First-principles data

compound & system & method & remark & result \\
\hline
amorphous phase of In-Ga-Zn-O with 3:1:1 cation stoichiometry & In atom (bonded to 5 O; 3.10 Å from the defect) at an O vacancy (charge +2; the missing O was bonded to 2 In, 1 Ga and 1 Zn; nearest metals Zn at 2.3 Å, In at 2.5 Å, In at 2.7 Å, Ga at 2.9 Å and In at 3.1 Å) & DFT (r2SCAN) & such values missed their lab check, which had only other elements; a learned potential made the glass & C_Q (e²qQ/h) of ¹¹⁵In 240 MHz; η (EFG) 0.22 \\
amorphous indium-gallium oxide (1:2 In:Ga) & In atom (with a share of the trapped electrons; neighbours O at 2.08, 2.23, 2.41 and 2.45 Å; nearest metal Ga at 2.70 Å; 1.87 Å from the defect) at an O vacancy (charge 0; the missing O was bonded to 1 In and 2 Ga; nearest metals Ga at 1.5 Å, In at 1.9 Å, Ga at 2.4 Å, In at 3.2 Å and Ga at 3.6 Å) & HSE06 on r²SCAN geometries & such values missed their lab check, which had only other elements; a learned potential made the glass & C_Q (e²qQ/h) of ¹¹⁵In -386 MHz; η (EFG) 0.37 \\
amorphous indium-zinc oxide (5:1 In:Zn) & In atom (bonded to 5 O; 2.86 Å from the defect) at an O vacancy (charge +2; the missing O was bonded to 2 In and 1 Zn; nearest metals Zn at 2.3 Å, In at 2.5 Å, In at 2.9 Å, Zn at 3.2 Å and In at 3.2 Å) & HSE06 on r²SCAN geometries & such values missed their lab check, which had only other elements; a learned potential made the glass & C_Q (e²qQ/h) of ¹¹⁵In 363 MHz \\
amorphous phase of In-Ga-Zn-O with 10:1:1 cation stoichiometry & In atom (bonded to 5 O at 2.05 to 2.27 Å), defect-free, melt-quenched sample 5 & r²SCAN with semicore states & such values missed their lab check, which had only other elements; a learned potential made the glass & C_Q (e²qQ/h) of ¹¹⁵In -184 MHz \\
amorphous indium-zinc oxide (1:3 In:Zn) & In atom (bonded to 5 O at 2.05 to 2.24 Å), defect-free, melt-quenched sample 6 & LAK on r²SCAN geometries & such values missed their lab check, which had only other elements; a learned potential made the glass; the sign means little, as η is near 1 & C_Q (e²qQ/h) of ¹¹⁵In 117 MHz \\
amorphous indium-zinc oxide (1:2 In:Zn) & In atom (bonded to 6 O and 1 H; to 6 O without the defect; 1.96 Å from the defect) at interstitial H (charge -1; as H on metal; nearest metals Zn at 1.7 Å, Zn at 2.0 Å, In at 2.0 Å, In at 2.8 Å and Zn at 3.3 Å) & DFT (r2SCAN) & such values missed their lab check, which had only other elements; a learned potential made the glass; it may ionize in a larger cell; usually not the lowest form at this charge & C_Q (e²qQ/h) of ¹¹⁵In -94 MHz; η (EFG) 0.69 \\
amorphous indium-gallium oxide (2:1 In:Ga) & In atom (bonded to 6 O; 2.76 Å from the defect) at interstitial H (charge +1; as a hydroxyl; nearest metals In at 2.6 Å, Ga at 2.6 Å, In at 2.7 Å, In at 2.8 Å and In at 3.5 Å) & HSE06 on r²SCAN geometries & such values missed their lab check, which had only other elements; a learned potential made the glass & C_Q (e²qQ/h) of ¹¹⁵In 200 MHz \\
amorphous phase of In-Ga-Zn-O with 5:1:6 cation stoichiometry & In atom (with a share of the trapped electrons; neighbours O at 2.14, 2.21 and 2.25 Å; nearest metal Zn at 2.72 Å; 1.44 Å from the defect) at an O vacancy with one H 2.1 Å away (charge -1; as H on metal; the missing O was bonded to 2 In and 2 Zn; the metals nearest to the vacant site are In at 1.4 Å, Zn at 2.2 Å, Zn at 2.6 Å, Zn at 2.7 Å and In at 2.7 Å) & LAK on r²SCAN geometries & such values missed their lab check, which had only other elements; a learned potential made the glass; the structure isn't a minimum in HSE06; it may ionize in a larger cell; metals trap two of the electrons, and in HSE06 such forms are almost never as stable as charge +1; the sign means little, as η is near 1 & C_Q (e²qQ/h) of ¹¹⁵In 186 MHz; η (EFG) 0.91 \\
amorphous In-Ga-Zn oxide (In:Ga:Zn = 2:3:1) & In atom (bonded to 5 O; to 6 O without the defect; 2.25 Å from the defect) at an O vacancy with one H 2.9 Å away (charge -1; as H on metal; the missing O was bonded to 1 In and 2 Ga; the metals nearest to the vacant site are Ga at 1.4 Å, Ga at 1.6 Å, In at 2.2 Å, Ga at 2.8 Å and Ga at 3.5 Å) & LAK on r²SCAN geometries & such values missed their lab check, which had only other elements; a learned potential made the glass; metals trap two of the electrons, and in HSE06 such forms are almost never as stable as charge +1 & C_Q (e²qQ/h) of ¹¹⁵In 306 MHz \\
amorphous phase of In-Ga-Zn-O with 2:1:1 cation stoichiometry & In atom (bonded to 6 O; 3.26 Å from the defect) at an O vacancy holding one H (charge -1; as H on metal; the missing O was bonded to 1 In and 2 Ga; nearest metals Ga at 1.9 Å, Ga at 2.0 Å, In at 2.3 Å, In at 3.0 Å and Zn at 3.5 Å) & DFT (r2SCAN) & such values missed their lab check, which had only other elements; a learned potential made the glass; it may ionize in a larger cell; metals trap two of the electrons, and in HSE06 such forms are almost never as stable as charge +1 & C_Q (e²qQ/h) of ¹¹⁵In -172 MHz; η (EFG) 0.54 \\
amorphous indium-zinc oxide (1:1 In:Zn) & In atom (bonded to 6 O; 3.48 Å from the defect) at an O vacancy holding one H (charge +1; as H on metal; the missing O was bonded to 2 In and 2 Zn; nearest metals Zn at 1.9 Å, In at 2.1 Å, Zn at 2.6 Å, In at 3.0 Å and In at 3.6 Å) & LAK on r²SCAN geometries & such values missed their lab check, which had only other elements; a learned potential made the glass; the sign means little, as η is near 1 & C_Q (e²qQ/h) of ¹¹⁵In -110 MHz \\
amorphous phase of In-Ga-Zn-O with 3:2:1 cation stoichiometry & In atom (bonded to 6 O; 2.88 Å from the defect) at interstitial H (charge -1; as a hydroxyl; nearest metals Ga at 2.5 Å, In at 2.7 Å, In at 2.9 Å, In at 2.9 Å and In at 3.0 Å) & HSE06 on r²SCAN geometries & such values missed their lab check, which had only other elements; a learned potential made the glass; it may ionize in a larger cell; metals trap two of the electrons, and in HSE06 such forms are almost never as stable as charge +1; includes a lasting rearrangement of the glass & C_Q (e²qQ/h) of ¹¹⁵In 325 MHz \\
In$_{2}$O$_{3}$ with an amorphous structure & In atom (bonded to 6 O at 2.14 to 2.29 Å), defect-free, melt-quenched sample 6 & r²SCAN with semicore states & such values missed their lab check, which had only other elements; a learned potential made the glass & C_Q (e²qQ/h) of ¹¹⁵In 141 MHz \\
amorphous indium-gallium oxide (1:1 In:Ga) & In atom (bonded to 6 O; to 5 O without the defect; 3.82 Å from the defect) at interstitial H (charge -1; as H on metal; nearest metals Ga at 1.8 Å, In at 2.1 Å, In at 2.3 Å, In at 3.0 Å and Ga at 3.3 Å) & LAK on r²SCAN geometries & such values missed their lab check, which had only other elements; a learned potential made the glass; usually not the lowest form at this charge & C_Q (e²qQ/h) of ¹¹⁵In 325 MHz \\
amorphous In-Ga-Zn oxide (In:Ga:Zn = 2:1:2) & In atom (with a share of the trapped electrons; neighbours O at 2.15, 2.18, 2.26, 2.28 and 2.41 Å; nearest metal In at 2.98 Å; 2.29 Å from the defect) at an O vacancy holding one H (charge -1; as H on metal; the missing O was bonded to 3 In and 1 Zn; nearest metals In at 1.8 Å, In at 2.2 Å, Zn at 2.2 Å, In at 2.3 Å and Zn at 3.7 Å) & LAK on r²SCAN geometries & such values missed their lab check, which had only other elements; a learned potential made the glass; it may ionize in a larger cell; metals trap two of the electrons, and in HSE06 such forms are almost never as stable as charge +1 & C_Q (e²qQ/h) of ¹¹⁵In 188 MHz; η (EFG) 0.27 \\
amorphous phase of In-Ga-Zn-O with 4:1:1 cation stoichiometry & In atom (bonded to 5 O; to 6 O without the defect; 2.37 Å from the defect) at an O vacancy (charge +2; the missing O was bonded to 3 In; nearest metals In at 2.3 Å, In at 2.4 Å, In at 2.8 Å, In at 3.6 Å and In at 3.6 Å) & DFT (r2SCAN) & such values missed their lab check, which had only other elements; a learned potential made the glass; includes a lasting rearrangement of the glass; the sign means little, as η is near 1 & C_Q (e²qQ/h) of ¹¹⁵In 187 MHz; η (EFG) 0.93 \\